compound; space group; system; theory; remark; result
dissociation of adsorbed HCOOH into adsorbed CHOH and O on CO-precovered Mo(110) (10.7 CO per nm²); -; slab cell with a surface area of 1.12 nm²; RPBE//rev-vdW-DF2; not checked against measurements; reaction energy (each species adsorbed separately) -0.02 eV
silicon (100) surface in the 2×1 reconstruction with one hydrogen atom at each end of every dimer; -; "etch step (*Si)SiI3 + I2(g) → *SiI + SiI4(g) (I2 breaking the last Si-Si back bond; once the site has reacted with 2 HI), A_cell = 1.18 nm²"; r²SCAN+rVV10; may include the relief of strain in an etched pit; length of the new Si-I bond in the product 2.54 Å
GaP; -; (V_Ga–Hᵢ) defect complex, charge -1, spin 1/2, about Cs symmetry, nucleus: P with 3 Ga at 2.32 to 2.34 Å, 3.67 Å from the atom with the most spin, mean of 2 alike; DD-PBE0 on HSE06 geometries; -; net spin on the atom (in its Voronoi cell) 0.057 electrons
rhombohedral Pb₂ZrTiO₆; No. 160; Fe_Ti defect; hybrid DFT (HSE06); "less sure for a partly filled d or f shell; the host's gap is unsure; this method missed its lab check"; "transition level above valence band (+1/-1) 0.26 eV; transition level below conduction band (+1/-1) 3.66 eV"